monoclinic hafnium dioxide [P21/c], Hf vacancy (VHf), M_tot = 0 μ_B at q = -2, M_tot = 1 μ_B at q = -3, metastable state at q = -3 | DD-r2SCAN (remark: one charge is never the lowest (negative U); a lower electronic state was found; the carrier changes its orbital on the way; one vibration describes it poorly; the host also self-traps holes; such barriers missed their lab check, and real ones can be far lower) | ΔE_b for hole capture, q = -3 (classical, from potential energy curves along the configuration coordinate) 0.28 eV | hole capture barrier from Marcus theory (initial charge state -3) 0.10 eV
Si(100) (2×1) reconstructed surface with every dimer atom capped by one H, reaction BuPO3H2 → O2P(OH)Bu* + H* (by O-H scission, opening one of the surface's Si-Si bonds; BuPO3H2 = butylphosphonic acid), surface cell area 1.18 nm² | ωB97M-V//r2SCAN+rVV10 (remark: r2SCAN+rVV10 missed its lab check on barriers; a lower path may exist) | activation energy E_a referenced to the adsorbed state 1.16 eV | TS energy relative to separated reactants 0.36 eV
amorphous form of InGaZnO4, O atom (bonded to 1 In, 1 Ga and 1 Zn; 3.25 Å from the defect) at an O vacancy (charge 0; the missing O was bonded to 1 In and 2 Zn; nearest metals Zn at 1.9 Å, In at 1.9 Å, Zn at 2.3 Å, Ga at 2.8 Å and Ga at 3.0 Å) | r2SCAN meta-GGA (remark: such values missed their lab check; a learned potential made the glass) | ¹⁷O quadrupolar coupling constant C_Q 5.22 MHz | asymmetry parameter of the nuclear quadrupole interaction 0.52
Ga-doped SiGe (F-43m, 2.2×10²⁰ cm⁻³, 0.926% of Ge sites substituted), ordered alloy, neutral dopants in a periodic supercell, undoped r2SCAN lattice parameters | r2SCAN meta-GGA (remark: not checked against measurements) | mean linear strain ε_lin if the fixed-cell constraint were released 0.003 % | dopant-induced linear strain normalized to dopant density 0.16 Å³ | theoretical lattice-strain contribution to the doping-induced band gap change 0.000 eV
pristine Ru(0001), reaction MoO2Cl2 → MoO2Cl* + Cl* at a full inhibitor layer of ethanol (bound by EtOH → C2H5O* + ½ H2; 5.7 per nm²), less one molecule per cell,, surface cell area 1.57 nm² | optB88-vdW//r2SCAN+rVV10 (remark: not checked against measurements; the inhibitors move aside, over an unknown barrier; the top may be a constrained point on the way into the layer) | TS energy relative to separated reactants -0.46 eV
gaseous MoO2(OMe)2⁺, doublet, cation of: dimethoxodioxomolybdenum | ωB97X-D3(BJ) | minimum Mo–O distance between central atom and ligand 1.645 Å | longest Mo–O distance from the central atom to a ligand 1.851 Å | θ_min(O–Mo–O) 103 deg | maximum O-Mo-O angle 111 deg
(110) surface of molybdenum with a 2×1 superstructure of oxygen in threefold hollows at half-monolayer coverage, Cl atom (in Cl3Ti; bonded to Ti, and to Mo of the surface) of the adsorbed product of the step TiCl4 → TiCl3* + Cl*, surface coverage 0.89 nm⁻² | PBEsol ΔSCF on r2SCAN+rVV10 geometries (remark: not checked against measurements; the product may have lower forms) | ΔE_B(Cl 2p3/2) relative to Ti-bonded Cl in TiCl4 gas with the surface's pre-adsorption work function added -2.05 eV
α-quartz silicon(IV) oxide, interstitial Ag atom (Ag_i), M_tot = 1 μ_B at q = 0, M_tot = 0 μ_B at q = -1, metastable state at q = 0 | HISS (remark: one charge is never the lowest (negative U)) | mass-weighted displacement ΔQ between charge states 0 and -1 2.56 amu^½ Å | maximum displacement of any atom between the q = 0 and q = -1 geometries 0.17 Å
pristine Cu(111), inhibitor layer of methanethiol (bound by MeSH → CH3S* + ½ H2), surface cell area 1.48 nm² | RPBE//r2SCAN+rVV10 (remark: r2SCAN+rVV10 missed its lab check on layers' densities and losses) | ΔE_rxn per added molecule, 4 → 4.7 nm⁻² -0.09 eV | ΔE_rxn per added molecule, 4.7 → 5.4 nm⁻² 0.01 eV | ΔE_rxn per added molecule, 5.4 → 6.1 nm⁻² 0.05 eV | ΔE_rxn per added molecule, 6.1 → 6.7 nm⁻² 1.60 eV
argutite (germanium oxide), Al substitutional on Ge (AlGe), charge state -1, free-carrier scattering neglected, defect concentration 1 × 10²⁰ cm⁻³, T = 300 K, RTA | PBEsol (partly with r2SCAN force constants) + T-matrix and Boltzmann transport (remark: the same calculation in r2SCAN missed its lab check on dopants that give free carriers; the defect's scattering is probably a little low) | frequency below which phonons carry 50% of the heat 3.8 THz | phonon mean free path ℓ at which the normalised accumulated κ is 50% 61 nm
an isolated pair of neutral Se and Sb atoms, lowest electronic state found, relative to the separate atoms | scalar-relativistic r2SCAN (remark: not checked against measurements) | pair potential V(r) at r = 2.2 Å -2.999 eV
amorphous gallium-zinc oxide (2:1 Ga:Zn), O atom (neighbours Ga at 1.84 Å (which has 3 O), Zn at 1.92 Å (4 O), Ga at 2.18 Å (5 O); 2.02 Å from the defect) at an O vacancy holding one H (charge 0; as H on metal; the missing O was bonded to 2 Ga and 1 Zn; nearest metals Zn at 1.8 Å, Ga at 1.8 Å, Ga at 2.4 Å, Ga at 3.0 Å and Ga at 3.3 Å) | HSE06 on r2SCAN geometries (remark: not checked against measurements; a learned potential made the glass; this form is never the stable one in HSE06) | ¹⁷O isotropic hyperfine coupling constant -72.0 MHz | smallest-magnitude principal component of the oxygen-17 hyperfine interaction -48.0 MHz | ¹⁷O hyperfine principal value (intermediate in magnitude) -49.0 MHz | ¹⁷O hyperfine coupling A_zz (largest-magnitude principal value) -119 MHz
e + NiCl(NH2) → Cl + Ni(NH2)+ + 2e (dissociative ionization, gas phase) | CCSD(T)//ωB97X-D3(BJ) (remark: not checked against measurements) | reaction threshold energy from thermochemistry at 0 K 11.83 eV
SiO2 on Si(110) (model 2), mean line of the regular Si atoms inside the Si in a stack | r2SCAN ΔSCF on HSE06 geometries (remark: one small model of the interface) | silicon 2p photoelectron binding energy E_b below the Si valence-band top, calibrated to one experimental reference line 99.27 eV
pyridine adsorbate on a bare Rh(111) slab, adsorbed as the whole molecule, 1.01 per square nanometre | r2SCAN+rVV10 (remark: this method missed its lab check) | ΔE_ads (negative means binding) -2.71 eV
beta-gallia, defect pair of a C substitutional on O and an interstitial H atom (C_O–H_i), charge +3, at a 3-fold site of O, C1 but nearly Cs symmetry, local vibrational mode: the 2nd highest of 5, a bend or wag of H across its bond to C | PBEsol at r2SCAN's lattice | harm. freq. 1295 cm^-1
gas-phase reaction Al(hfac)3 + H2O → Al(OH)(hfac)2 + Hhfac, hfac: hexafluoroacetylacetonato | transition-state theory on r2SCAN-D4//PBE0-D3(BJ) (remark: not checked against measurements; the saddle lies below the separated products; the barrier from the reactants' complex may be much higher) | log10 k_eff (s⁻¹) per molecule at 100 Pa co-reactant pressure and 200 °C -6.7 | log10 k_eff (s⁻¹) per molecule at 100 Pa co-reactant pressure and 300 °C -5.0 | log10 k_eff (s⁻¹) per molecule at 100 Pa co-reactant pressure and 400 °C -3.8
4H-SiC(0001), with one OH on each top Si atom, ordered monolayer of the silanetriol C8H20O3Si (O-H* + R-Si(OH)3 → O-Si(OH)2R* + H2O, R = octyl), packing density 4.88 molecules/nm², 2 per supercell | BEEF-vdW on rev-vdW-DF2 geometries (remark: this kind of calculation missed its lab check; on the hexagonally stacked one of this polytype's two terraces; such changes were mostly too negative; the silanes aren't cross-linked) | work function shift ΔΦ on coating (vacuum-level step, excluding band bending) 0.31 eV
gaseous Mo(NtBu)2(NMe2), name: bis(tert-butylimido)(dimethylamido)molybdenum | binary-encounter-Bethe (BEB) theory on Hartree-Fock orbitals with an ωB97M-V threshold (remark: not checked against measurements; Hartree-Fock's electronic state may differ from DFT's) | total electron ionization cross section at 50 eV 34.3 Å² | total electron ionization cross section at 70 eV 36.6 Å² | total electron ionization cross section at 100 eV 35.9 Å² | total electron ionization cross section at 200 eV 28.8 Å² | total electron ionization cross section at 500 eV 17.0 Å² | total electron ionization cross section at 1000 eV 10.3 Å²
F on O's site in amorphous In-Ga-Zn oxide (In:Ga:Zn = 5:1:6), at an O site originally bonded to Zn at 1.90 Å, Zn at 1.93 Å, In at 2.09 Å, Fermi level at the conduction band minimum, against ½F2 and ½O2 | HSE06 hybrid DFT (remark: a learned potential made the glass; not checked against measurements; one site in one model; includes a lasting rearrangement of the glass) | energy of formation for charge state +1 -1.50 eV
a free-standing (110) film of 4 cation layers cut from rutile (P42/mnm) TiO2, 2×1 cell, with 4 HF taken up on each face per 38 Å² cell | one-shot HSE06 on r2SCAN+rVV10 orbitals and geometries (remark: this method missed its lab check; some molecules are loosely bound and turn easily; sensitive to the arrangement of H; the k-mesh can miss a band edge) | IP (bulk VBM, average of both sides) 8.92 eV
copper dialuminide (CuAl2) [I4/mcm], In substitutional on Al (InAl) | RPBE (remark: not checked against measurements) | relative formation energy of In (most stable site = 0) under extreme Cu-rich conditions, at which a native defect forms at no energy cost 0.00 eV | relative formation energy of In (most stable site = 0) under extreme Al-rich conditions, at which a native defect forms at no energy cost 0.00 eV | defect formation energy relative to the lowest-energy In site, with chemical potentials halfway between their extremes 0.00 eV
ZnTe [F-43m], slip by 1/6[11-2] on (111), in the glide set, under 2% tensile biaxial strain in the plane | LDA on r2SCAN geometries (remark: not checked against measurements) | γ_us (normal relaxation only) 659 mJ/m² | γ-surface energy at the full slip vector, atoms relaxed only perpendicular to the slip plane 34.7 mJ/m²
clean tungsten (110) surface, ordered monolayer of the thiol C2H6S (R-SH → RS* + ½ H2, R = ethyl), packing density 3.54 molecules/nm², 1 per supercell | optB88-vdW on rev-vdW-DF2 geometries (remark: not checked against measurements) | reaction energy per molecule relative to the uncoated surface and gas-phase molecules (negative = favorable) -2.53 eV
nickel monoaluminide (NiAl) [Pm-3m], substrate-free layer, 1.07 nm thick, parallel to the (111) plane, 13 atomic layers, Al-terminated on both sides, ordered H adlayer of 7.1 atoms/nm² on the top surface | PBEsol on rescaled r2SCAN geometries | electronic density of states D(E_F) per atom of the conducting material 0.632 states/(eV atom)
gas-phase dissociative ionization e⁻ + Co(tmeda) → Co⁺ + tmeda + 2 e⁻, tmeda: tetramethylethylenediamine | PBE0-D3(BJ)//ωB97X-D3(BJ) (remark: not checked against measurements; a ground state's spin is unsure) | reaction threshold energy from thermochemistry at 0 K 8.60 eV
outward diffusion of H at the ferromagnetic Co(0001) surface, 2.1 × 10¹⁴ H atoms/cm², from the preferred site 2.15–4.3 Å deep to the preferred subsurface site in the top 2.15 Å, tunneling not included | RPBE + harmonic transition-state theory on rescaled rev-vdW-DF2 geometries and vibrations | common logarithm of the first-order rate constant (s⁻¹) at 200 °C 5.8 | common logarithm of the first-order rate constant (s⁻¹) at 300 °C 7.1 | common logarithm of the first-order rate constant (s⁻¹) at 400 °C 8.0
clean TiN(100) surface, reaction [C6H6N]* + HfCl4 → Cl* + [C6H6N]HfCl3 at a full inhibitor layer of aniline (bound by aniline → C6H6N* + ½ H2; 4.5 per nm²), cell footprint 1.78 nm², gas pressure set to 10 Pa | transition-state theory on r2SCAN+rVV10 (remark: not checked against measurements; from a constrained structure, not a true saddle; in the adsorbed product the ligand only bridges to the surface; other bonds change too; the constraint may raise the top; with estimated vibrations) | log10 of net reaction events per site per second at 150 °C, disregarding competing reactions -14.1 | log10 of net reaction events per site per second at 250 °C, disregarding competing reactions -11.6 | log10 of net reaction events per site per second at 350 °C, disregarding competing reactions -9.9
O-transfer step from adsorbed PFO to the Ir(111) surface, PFO* → PF* + O* | harmonic transition-state theory on r2SCAN+rVV10//rev-vdW-DF2 (remark: the same calculation in rev-vdW-DF2 missed its lab check on barriers) | 200 °C forward rate constant, log10(k/s⁻¹) -5.0 | 300 °C forward rate constant, log10(k/s⁻¹) -1.8 | 400 °C forward rate constant, log10(k/s⁻¹) 0.4 | log10 of the site-normalized backward rate constant in s⁻¹ at unit coverages, 300 °C 0.9
Hf0.5Zr0.5O2:Gd (12.5 cat%) in the monoclinic P21/c phase with compensating V_O on 3.12% of sites, zero pressure, one Hf14Zr14Gd4O62 SQS | r2SCAN+rVV10 | mean Bader charge on Gd atoms 2.20 e | mean Bader charge on Hf atoms 2.71 e | mean Bader charge on Zr atoms 2.68 e | mean Bader charge on O atoms -1.36 e
180° domain wall on the (31-40) plane in wurtzite InN, IDB* wall with one kink per 3.5 unit cells, moving by kink propagation | r2SCAN+rVV10 (remark: not checked against measurements; one structure has almost no gap) | σ_DW 251 mJ/m² | Peierls energy barrier for one-step translation of the whole domain wall 99.3 mJ/m²
cyclo[CCCHCHCH] adsorbed on Ni/Si-terminated NiSi(111) precovered with 13.0 Si per nm², 1.16 nm² cell | RPBE//rev-vdW-DF2 (remark: the same calculation in rev-vdW-DF2 missed its lab check on clean surfaces) | E_form using CH4 gas and H2 gas as references 6.84 eV